DFT results

compound & space group & system & functional & remark & eQV_zz/h for ⁹⁵Mo [MHz] \\
\hline
monoclinic HfO2 & P21/c & Mo on Hf's site, charge -1, spin 3/2, about C1 symmetry, nucleus: Mo with 6 O at 2.02 to 2.24 Å, part of the defect and with the most spin & r²SCAN on HSE06 geometries & not checked against measurements & -0.94 \\